DFT results

| crystal | space group | theory | result |
|---|---|---|---|
| Pb3CdSe4 | Amm2, no. 38 | rev-vdW-DF2 | photon energy at which the absorption coefficient reaches 10 μm⁻¹ 1.390 eV; reflectance at 589 nm 50.56 %; index of refraction n for 589 nm light 4.876; index of refraction n for 193 nm light 1.017; extinction coefficient k at 193 nm 1.645 |
| Mg4ZnCdO6 | C2 | DFT-HSE06 | photon energy at which the absorption coefficient reaches 10 μm⁻¹ 5.274 eV; reflectance at 589 nm 8.123 %; index of refraction n for 589 nm light 1.797; extinction coefficient k at 589 nm 0.000; index of refraction n for 193 nm light 2.022; extinction coefficient k at 193 nm 0.299 |